DFT results

Q: What does HSE06 + spin-orbit coupling give for hole-type charge carriers in KLi₂As (#59)?
A: The Seebeck coefficient (1e+18 cm⁻³ doping, 900 K) is 646 μV K⁻¹, the Seebeck coefficient (1e+19 cm⁻³ doping, 900 K) is 448 μV K⁻¹, the Seebeck coefficient (1e+20 cm⁻³ doping, 900 K) is 253 μV K⁻¹ and the Seebeck coefficient (1e+21 cm⁻³ doping, 900 K) is 96 μV K⁻¹.

Task: estimate the HSE06 + spin-orbit coupling result for hole-type charge carriers in BaBi₂F₈ (#12).
Answer: Seebeck coefficient (1e+18 cm⁻³ doping, 900 K) 735 μV K⁻¹, Seebeck coefficient (1e+19 cm⁻³ doping, 900 K) 536 μV K⁻¹, Seebeck coefficient (1e+20 cm⁻³ doping, 900 K) 338 μV K⁻¹ and Seebeck coefficient (1e+21 cm⁻³ doping, 900 K) 145 μV K⁻¹

Q: What does HSE06 + spin-orbit coupling give for electrons in the conduction band of SrCd₂Sb₂ (#164)?
A: The Seebeck coefficient (1e+18 cm⁻³ doping, 900 K) is -189 μV K⁻¹, the Seebeck coefficient (1e+19 cm⁻³ doping, 900 K) is -282 μV K⁻¹ and the Seebeck coefficient (1e+20 cm⁻³ doping, 900 K) is -136 μV K⁻¹.

Q: What does r²SCAN + spin-orbit coupling give for hole-type charge carriers in monoclinic silicon diphosphate (remark: The holes are so heavy that they may hop rather than move in bands, which the calculation assumes)?
A: The Seebeck coefficient (1e+18 cm⁻³ doping, 900 K) is 843 μV K⁻¹, the Seebeck coefficient (1e+19 cm⁻³ doping, 900 K) is 645 μV K⁻¹, the Seebeck coefficient (1e+20 cm⁻³ doping, 900 K) is 446 μV K⁻¹ and the Seebeck coefficient (1e+21 cm⁻³ doping, 900 K) is 249 μV K⁻¹.

Task: estimate the r²SCAN + spin-orbit coupling result for hole-type charge carriers in CaLaGaO₄ (#62) (remark: The holes are so heavy that they may hop rather than move in bands, which the calculation assumes).
Answer: Seebeck coefficient (1e+18 cm⁻³ doping, 900 K) 836 μV K⁻¹, Seebeck coefficient (1e+19 cm⁻³ doping, 900 K) 637 μV K⁻¹, Seebeck coefficient (1e+20 cm⁻³ doping, 900 K) 439 μV K⁻¹ and Seebeck coefficient (1e+21 cm⁻³ doping, 900 K) 241 μV K⁻¹

Task: estimate the HSE06 + spin-orbit coupling result for holes in WMoS4 (P-3m1).
Answer: Seebeck coefficient (1e+18 cm⁻³ doping, 900 K) 580 μV K⁻¹, Seebeck coefficient (1e+19 cm⁻³ doping, 900 K) 385 μV K⁻¹, Seebeck coefficient (1e+20 cm⁻³ doping, 900 K) 200 μV K⁻¹ and Seebeck coefficient (1e+21 cm⁻³ doping, 900 K) 82 μV K⁻¹

Q: What does r²SCAN + spin-orbit coupling give for holes in YbCd2Sb2 (P-3m1) (remark: The undoped crystal's own electrons and holes change the coefficient by 10 μV/K or more up to 10²¹ per cm³ at 300 K, up to 10²¹ at 600 K and up to 10²¹ at 900 K, and the second set's often at heavier doping and lower temperature too. Those values, of which some even have their sign reversed, hang on the overlap, and on giving electrons and holes the same relaxation time. r2SCAN can close a real gap)?
A: The Seebeck coefficient (1e+18 cm⁻³ doping, 900 K) is -76 μV K⁻¹, the Seebeck coefficient (1e+19 cm⁻³ doping, 900 K) is -77 μV K⁻¹, the Seebeck coefficient (1e+20 cm⁻³ doping, 900 K) is -77 μV K⁻¹ and the Seebeck coefficient (1e+21 cm⁻³ doping, 900 K) is -85 μV K⁻¹.

Task: estimate the r²SCAN + spin-orbit coupling result for holes in CsYbBr3 (Pm-3m) (remark: The undoped crystal's own electrons and holes change the coefficient by 10 μV/K or more up to 10¹⁸ per cm³ at 300 K, up to 10²⁰ at 600 K and up to 10²¹ at 900 K, and the second set's often at heavier doping and lower temperature too. Those values, of which some even have their sign reversed, hang on the gap, and on giving electrons and holes the same relaxation time. r2SCAN usually makes a gap too narrow. HSE06 gives these bands a gap of 2.36 eV; The holes are so heavy that they may hop rather than move in bands, which the calculation assumes).
Answer: Seebeck coefficient (1e+18 cm⁻³ doping, 900 K) -254 μV K⁻¹, Seebeck coefficient (1e+19 cm⁻³ doping, 900 K) -261 μV K⁻¹, Seebeck coefficient (1e+20 cm⁻³ doping, 900 K) -306 μV K⁻¹ and Seebeck coefficient (1e+21 cm⁻³ doping, 900 K) 4 μV K⁻¹

Q: What does r²SCAN + spin-orbit coupling give for hole-type charge carriers in ErS₂ (#129) (remark: The undoped crystal's own electrons and holes change the coefficient by 10 μV/K or more up to 10²⁰ per cm³ at 300 K, up to 10²¹ at 600 K and up to 10²¹ at 900 K, and the second set's often at heavier doping and lower temperature too. Those values hang on the overlap, and on giving electrons and holes the same relaxation time. r2SCAN can close a real gap)?
A: The Seebeck coefficient (1e+18 cm⁻³ doping, 900 K) is 1 μV K⁻¹, the Seebeck coefficient (1e+19 cm⁻³ doping, 900 K) is 1 μV K⁻¹, the Seebeck coefficient (1e+20 cm⁻³ doping, 900 K) is 1 μV K⁻¹ and the Seebeck coefficient (1e+21 cm⁻³ doping, 900 K) is 0 μV K⁻¹.

Task: estimate the r²SCAN + spin-orbit coupling result for electrons in CdGaSbSe (R3m) (remark: The undoped crystal's own electrons and holes change the coefficient by 10 μV/K or more up to 10¹⁸ per cm³ at 900 K, and the second set's often at heavier doping and lower temperature too. Those values hang on the gap, and on giving electrons and holes the same relaxation time. r2SCAN usually makes a gap too narrow. HSE06 gives these bands a gap of 0.74 eV).
Answer: Seebeck coefficient (1e+18 cm⁻³ doping, 900 K) -249 μV K⁻¹, Seebeck coefficient (1e+19 cm⁻³ doping, 900 K) -157 μV K⁻¹ and Seebeck coefficient (1e+20 cm⁻³ doping, 900 K) -118 μV K⁻¹

Task: estimate the r²SCAN + spin-orbit coupling result for electrons in Y3In3TiS8 (R-3m) (remark: The undoped crystal's own electrons and holes change the coefficient by 10 μV/K or more up to 10²⁰ per cm³ at 300 K, up to 10²⁰ at 600 K and up to 10²¹ at 900 K, and the second set's often at heavier doping and lower temperature too. Those values, of which some even have their sign reversed, hang on the gap, and on giving electrons and holes the same relaxation time. r2SCAN usually makes a gap too narrow. HSE06 gives these bands a gap of 0.30 eV).
Answer: Seebeck coefficient (1e+18 cm⁻³ doping, 900 K) 71 μV K⁻¹, Seebeck coefficient (1e+19 cm⁻³ doping, 900 K) 65 μV K⁻¹, Seebeck coefficient (1e+20 cm⁻³ doping, 900 K) -9 μV K⁻¹ and Seebeck coefficient (1e+21 cm⁻³ doping, 900 K) -123 μV K⁻¹

Task: estimate the HSE06 + spin-orbit coupling result for hole-type charge carriers in SrSn₂F₆ (#15).
Answer: Seebeck coefficient (1e+18 cm⁻³ doping, 900 K) 776 μV K⁻¹, Seebeck coefficient (1e+19 cm⁻³ doping, 900 K) 578 μV K⁻¹, Seebeck coefficient (1e+20 cm⁻³ doping, 900 K) 379 μV K⁻¹ and Seebeck coefficient (1e+21 cm⁻³ doping, 900 K) 178 μV K⁻¹